DFT results

formula & space group & system & theory & result \\
\hline
ZrSnPt3Se10 & P3m1 & at 1.5 GPa & r2SCAN+D3(BJ) & lattice parameter a 3.743 Å; c lattice constant 27.09 Å; density 8.005 g cm⁻³; mean nearest-neighbor separation 2.578 Å \\
Rh3 Sb1 & I4/mmm & - & vdW-DF-cx & density of electronic states g(E) within roughly 0.2 eV on either side of the Fermi level 1.419 states/eV per atom; average v$_{F}$ 2.319 10⁵ m/s \\